compound, space group, case, functional, remark, result
Cu3Se2, R32, lattice parameters set to Pd3Se2 values, PBEsol, -, elastic stiffness constant C33 35.34 GPa; elastic stiffness constant C44 8.17 GPa; Poisson's ratio (Hill) 0.407; polycrystalline longitudinal sound velocity 2.704 km/s; shear sound speed (polycrystalline) 1.069 km/s; θD from elastic constants 136.7 K
BaCa3Te4, Cmmm, -, r2SCAN, -, V/N 35.5 Å³/atom
Hf4Ru5In, P4/mmm, -, HSE06, without LO-TO splitting, top zone-centre optical mode 235 cm⁻¹
GaScAl2N4, I-4m2, -, RPA@r2SCAN, -, heat of formation -1.19 eV atom⁻¹
TaTiSn2Se8, C2/m, -, PBEsol, -, DOS near EF (about ±0.4 eV) 0.420 states/eV per atom
Ti6C3N2, C2/m, (010) in-plane biaxial strain of -3%, WC, -, DOS near EF (about ±0.4 eV) 0.342 states/eV per atom
SnTe2, P63mc, -1.5% axial strain in the [0001] direction, HSE06+D3(BJ), -, DOS near EF (about ±0.2 eV) 0.212 states/eV per atom
Li4ZrS4, I-42m, -, WC, -, average electron effective mass 0.70 mₑ